Simulation summary

- SrTiO3 in the cubic Pm-3m structure with 12.5% of the Ti atoms replaced by Ce (2.1×10²¹ cm⁻³), periodic array of neutral dopants, at the undoped r2SCAN lattice, no spin-orbit coupling: LAK on r2SCAN geometries (remark: not checked against measurements; forms that distort the whole host were lower) mean energy of the Ce f level in the conduction band (above the valence band edge) 4.07 eV, bottom of the Ce f level in the conduction band (above the valence band edge) 3.44 eV, top of the Ce f level in the conduction band (above the valence band edge) 5.02 eV, filling of the Ce f level in the conduction band 0.0 %, share on Ce of the Ce f level in the conduction band 62 %